First-principles data

Zn solute at the Σ5(310)[001] STGB in fcc Ir, one solute per 0.94 nm² of boundary area by r2SCAN (remark: this method missed its lab check) => min E_seg vs. substitutional solute in bulk Ir (E_seg < 0: segregation favored) -0.31 eV
W at the coincidence interface of Ir(111) with two sheets of graphene, one solute atom per 0.83 nm², matched at 13:16 surface cells, rotated by 13.9°, graphene strained by -0.5% and -0.5% by r²SCAN+rVV10 (remark: not checked against measurements; an idealized interface, with no sites tried inside the graphene) => min E_seg vs. substitutional solute in bulk Ir (E_seg < 0: segregation favored) -0.40 eV
Sn at the coincidence interface of Ir(111) with β-Si3N4(0001), substituting on the most compressed Ir site, one solute atom per 1.60 nm², matched at 25:3 surface cells, rotated by 30°, Si3N4 strained by 3.2% and 3.2% by r2SCAN (remark: not checked against measurements; an idealized interface, with no sites tried inside the Si3N4) => E_seg relative to a substitutional site in bulk Ir (negative if bound) 0.83 eV
tin at the coincidence-lattice interface of iridium (111) with the tantalum-terminated (0001) face of WC-type TaN, Γ = 1/1.02 atoms/nm², 16:13 interface supercell, twisted by 13.9°, TaN lattice strained 2.7% and 2.7% by PBEsol (remark: not checked against measurements; an idealized interface, with no sites tried inside the TaN) => min E_seg vs. substitutional solute in bulk Ir (E_seg < 0: segregation favored) -0.43 eV
Ag at the Ir(111)‖3C-SiC(111) coincidence interface, SiC being Si-terminated, solute occupying the most open Ir site, one per 0.77 nm², surface cells matched 4:3, rotated by 30°, SiC strained 1.9% and 1.9% by r2SCAN (remark: not checked against measurements; an idealized interface, with no sites tried inside the SiC) => E_seg relative to a substitutional site in bulk Ir (negative if bound) -0.81 eV
Ge segregant at the O-terminated Ir(111)/SiO₂(0001) coincidence interface (SiO₂ as α-quartz), substituting for Ir on the interface plane, one solute atom per 0.83 nm², matched at 13:4 surface cells, rotated by 13.9°, SiO2 strained by -0.4% and -0.4% by r2SCAN (remark: not checked against measurements; an idealized interface, with no sites tried inside the SiO2; the partner has distorted; may depend strongly on the coverage) => E_seg relative to a substitutional site in bulk Ir (negative if bound) -1.64 eV
Cr segregant at the Ti-terminated Ir(111)/TiN(111) coincidence interface, Γ = 1/1.02 atoms/nm², 16:13 interface supercell, twisted by 13.9°, TiN lattice strained 0.8% and 0.8% by r2SCAN (remark: not checked against measurements; an idealized interface, with no sites tried inside the TiN) => min E_seg vs. substitutional solute in bulk Ir (E_seg < 0: segregation favored) 0.13 eV